Simulation summary

Formula, Space group, Case, Method, Remark, Result
"clean arsenic-terminated silicon (001) surface, 2×1", -, "neutral S atom on Si's site, lateral cell area of 2.36 nm²", RPBE//r²SCAN+rVV10, r2SCAN+rVV10 missed its lab check; includes a rearrangement of the surface; may include the trapping of the dopant's carrier, segregation energy from the ninth atomic layer to the second atomic layer (negative if favourable) -0.41 eV; segregation energy from the ninth atomic layer to the third atomic layer (between the dimer rows) (negative if favourable) -0.01 eV; segregation energy from the ninth atomic layer to the third atomic layer (under a dimer row) (negative if favourable) -0.18 eV
substitutional N on the O site near the interface of Al₂O₃ on Al₀.₂₅Ga₀.₇₅N(0001), -, "1.7 Å into amorphous Al₂O₃ from interface 2 (N face, (0001̄), of Al₀.₂₅Ga₀.₇₅N), site bonded to 3 Al", HSE, one site in one model; one charge is only metastable; the glass itself may hold the carrier; a lower electronic state wasn't relaxed; includes a wider rearrangement of the stack; not converged with the cell's size; this method missed its lab check; includes rebonding, vertical level above valence band of Al0.25Ga0.75N (charge +3 to +2) 1.96 eV; relaxation energy after the vertical transition (charge +3 to +2) 1.98 eV; mass-weighted displacement ΔQ between the charge states (+3/+2) 6.8 amu^½ Å
3/4-ML Cl-covered GaN(0001) (ML = one Cl per top Ga), -, "etch step *GaCl2 + *N + HF(g) + HF(g) → *GaCl2-F + *N-H + HF(g), where F is shared with Ga and Ga (HF splitting its H-F bond over GaCl2 and N, with a second HF as the proton's relay), A = 1.05 nm² per surface cell", r²SCAN+rVV10, other bonds change too; the polar slab has an unscreened field; the saddle covers only a later part of the step, zero-point correction to the activation barrier (from the adsorbed state) -0.04 eV; zero-point correction to the transition-state energy (relative to the separated reactants) 0.04 eV
SiGe model cluster Si(GeH₃)(SiH₃)(OH)-GeH₃ at the second intermediate of its silicon–germanium bond cleavage by HF in aqueous medium, -, "3 further explicit waters, etchant at 1 mol/L, associative path; at this point: with the bond broken and a new group on the center", B3LYP-D4/C-PCM, -, Si-Ge distance (bond to the leaving group) 4.220 Å; Si-F distance (new bond) 1.643 Å; angle between the new bond and the bond to the leaving group 109 degrees
monoclinic zirconium(IV) oxide, P2₁/c, "Y atom occupying a Zr lattice site, charge 0, spin 1/2, about C1 symmetry, nucleus: O with 3 Zr at 2.06 to 2.18 Å, 2.68 Å from the atom with the most spin", HSE, "a lower, rearranged state exists; the sign means little, as η is near 1", quadrupole coupling eQVzz/h of ¹⁷O 0.91 MHz; field-gradient asymmetry η 0.97
ZB indium monophosphide, -, "antisite P on the In sublattice, +1 charge state, Td symmetry", HSE06 at r²SCAN's lattice, the structure changed as it relaxed; the cell may be too small, "mean distance from P to 4 P neighbours (for the defect's P, 64-site cell, one k-point) 2.346 Å"
clean AlN(101̄0), -, "ordered monolayer of the amine C18H39N (R-NH2 → RNH2*, R = octadecyl), 3.24 molecules/nm², 1 per cell", r²SCAN+rVV10 on rev-vdW-DF2 geometries, "not checked against measurements; protons moved, so the layer isn't quite the equation's product", "reaction energy per molecule (from the uncoated surface and the gas, negative if favourable) -4.02 eV"
trigonal Al₃Ni₂, P3̄m1, "Ti impurity, chemical-potential range limited by precipitation of the pure elements or by vacancies forming spontaneously, without other compounds as competing phases", optB86b-vdW on r²SCAN geometries, the same calculation in r2SCAN missed its lab check; this route is in doubt, "equilibrium activation energy of diffusion by Ni vacancies, from its most stable site (Ni-rich) 6.22 eV; equilibrium activation energy of diffusion by Al vacancies, from its most stable site (Ni-rich) 2.47 eV; equilibrium activation energy of diffusion by Ni vacancies, from its most stable site (Al-rich) 2.10 eV; equilibrium activation energy of diffusion by Al vacancies, from its most stable site (Al-rich) 3.49 eV"
cubic MgSe₄Zn₃, P4̄3m, "Ca atom occupying a Mg lattice site, ordered phase of the alloy", HSE, -, "distance from the Ca atom to its nearest neighbour, Se (charge 0) 2.74 Å; displacement of the Ca atom from the lattice site (charge 0) 0.02 Å"
α-cristobalite SiO2(101) with 4.9 single silanols per nm², -, "band of the Si-O stretch of OH bonded to Hf and Si (one mode per cell) at the reacting site before the step O-HfI3* + NH3 → O-HfI2(NH2)* + HI (earlier: HfI4 binds at O-H and loses I as HI), 1.6 nm² cell", rev-vdW-DF2, "such values missed their lab check in r2SCAN+rVV10; less sure, as it couples to atoms that were held", harmonic wavenumber 789 cm-1
the reaction H2* → 2 H* on Rh(111) precovered with 2.5 (MeCp) per nm², -, 1.57 nm² cell, RPBE//rev-vdW-DF2, "an adsorbed state may be short-lived; only a state on top of the layer, and a chemisorbed one may have been missed; it may split as it lands; no saddle, as the path falls straight to the products", energy of the proposed path's top above the adsorbed reactant 0.35 eV
a-InGaZnO₄ (6.9 OH/nm²), -, "loss peak (mostly the O-H stretch of OH bonded to Ga) in the infrared difference spectrum (after less before, reacting groups only, field normal to the surface, 20 cm-1 line width) of the step O-ZrCl3* + H2O → O-ZrCl2(OH)* + HCl (earlier: ZrCl4 binds at O-H and loses Cl as HCl), A_cell = 1.2 nm²", r²SCAN+rVV10, "not checked against measurements; one small patch, and a learned potential made the glass; other bonds also changed, which the equation doesn't show; the product may have lower forms", "infrared intensity lost (per cell, as that of one line of the same height) 9.4 km/mol"
O vacancy close to the interface of a HfO₂/SiO₂ gate stack on Si₀.₇₅Ge₀.₂₅(001) biaxially strained to match Si, -, "0.7 Å into the amorphous SiO2 from interface 1, the upper (001) face of Si0.75Ge0.25 against SiO2, total charge 0, reaction: Si-Si + HF → Si-F + H-Si", RPBE + transition-state theory with a kT/h prefactor, one path at one site in one model; the products have a lower arrangement; not checked against measurements, log10 of the zero-point-corrected reverse rate per second (at 125 °C) -17.1; log10 of the zero-point-corrected reverse rate per second (at 400 °C) -4.6
bare (111) slab of bixbyite-phase In₂O₃, -, "surface In atom (bonded to 5 O, and to Cl of the adsorbate; 0.9 Å below the adsorbate-free surface's top heavy atom; one of 2 alike) beside reacted TiCl4 (split into Cl3Ti (on In and O) and Cl (on In)), at a coverage of 0.56/nm²", r²SCAN ΔSCF on r²SCAN+rVV10 geometries, "its lab check passed, but had no case like this; other products may be lower", core-level In 3d5/2 binding-energy shift (relative to the substrate's own line) 0.32 eV; initial-state part of the In 3d5/2 shift (relative to the substrate's own line) 0.24 eV; final-state (screening) part of the In 3d5/2 shift (relative to the substrate's own line) 0.08 eV
rock-salt magnesium monoxide, -, "Ga-Sc pair (Ga_Mg–Sc_Mg), in the q = 0 charge state", r²SCAN, "such values missed their lab check, which had only other elements", initial-state Mg 2p binding-energy shift from the perfect crystal (mean over 4 atoms 2.6 Å from the defect's centre) 0.20 eV; initial-state Mg 2p binding-energy shift from the perfect crystal (mean over 2 atoms 3.5 Å from the defect's centre) -0.49 eV
reaction CO* → C* + O* on Si-terminated HfSi(210) (axes b < c < a), -, -, rev-vdW-DF2, not checked against measurements; the surface itself rearranges, reaction energy (each species adsorbed separately) -1.02 eV
amorphous InGaZnO_x (In/Ga/Zn molar ratio 5/1/6), -, "In atom (bonded to 5 O; 3.63 Å from the defect) at an O vacancy holding two H (charge 0; as two H on metals; the missing O was bonded to 1 In and 2 Zn; nearest metals Zn at 1.9 Å, In at 2.1 Å, Zn at 2.1 Å, Zn at 2.8 Å and Zn at 3.0 Å)", LAK on r²SCAN geometries, "such values missed their lab check, which had only other elements; a learned potential made the glass; includes a lasting rearrangement of the glass", quadrupole coupling C_Q of ¹¹⁵In 277 MHz
Zr(C₂H₄)F₃ adsorbed on Al-terminated D023-ZrAl₃(110), -, -, rev-vdW-DF2, -, shortest bond from adsorbate Zr to surface Al 2.86 Å; shortest bond from adsorbate Zr to surface Zr 2.91 Å; shortest bond from adsorbate C to surface Al 2.06 Å; shortest bond from adsorbate F to surface Al 1.90 Å; Zr-C bond length within the adsorbate 2.51 Å; C-C bond length within the adsorbate 1.54 Å
F-terminated Si(100)-(2×1) (one F per dimer atom), -, "one impact of a neutral 5 eV F atom, impinging along the normal, aimed 0.1 Å from the highest Si, with the line 0.59 Å from an F atom 1.5 Å over the top and 0.10 Å from an Si atom in the top level, surface at 0 K", RPBE on r²SCAN geometries, "not checked against measurements; one trajectory, not a mean", "lasting energy change (of the relaxed slab holding the F and whatever left it, at rest, over the untouched slab and the free projectile) -3.40 eV"
cubic gallium monophosphide (GaP), F4̄3m, "interstitial nickel at the 90° Shockley partial with an phosphorus core, Burgers vector 1/6⟨112⟩, line along ⟨110⟩, glide plane (111), core structure: glide set, with the double-period reconstruction, one defect per 15.4 Å of line", HSE06 on r²SCAN geometries, "not checked against measurements; includes the potential of a charged line, which depends on the cell", "transition level above the bulk valence band (0/-2, at the core) 0.94 eV"
tetragonal hafnium(IV) silicate (HfSiO₄), I4₁/amd, "Si-vacancy pair (Si_Hf–V_O), charge -1, spin 1/2, about C1 symmetry, nucleus: O with 1 Si at 1.61 Å and 1 Hf at 2.16 Å, 2.38 Å from the atom with the most spin", r²SCAN on HSE06 geometries, -, quadrupole coupling eQVzz/h of ¹⁷O 2.69 MHz; net spin on the atom (in its Voronoi cell) 0.065 electrons
bare bixbyite Y2O3(111), -, "ligand transfer O* + CF4 → O-CF3* + F*, which hands F to a top Y atom (originally bonded to 5 O), 1.94 nm² cell", r²SCAN+rVV10, not checked against measurements; the ligand ends on another atom, reaction energy (from the separated reactants to the product) -3.43 eV
amorphous Al₂O₃ film with Mo(110) top and bottom electrodes and 6.2 × 10¹⁴ cm⁻² of extra oxygen, -, added Al atom (bonded to 3 O at 1.84 to 1.90 Å and 1 Mo at 2.75 Å; 1.0 Å outside the electrode's outer plane) at Al on Mo's site (1.0 Å outside the electrode's outer plane) in a stack, r²SCAN, "one small model of the interface; the stack has a lower, rebuilt form", Bader charge of Al (ground state) 1.93 e
pre-reactive complex for the protonolysis reaction Ta(CH₃O)₄(OH) + H₂O → Ta(CH₃O)₃(OH)₂ + CH₃OH in the gas phase, -, S = 0, ωB97X-D3(BJ), -, H-O distance (bond that the reaction forms) 2.65 Å; H-O Mayer bond order (bond that the reaction forms) 0.00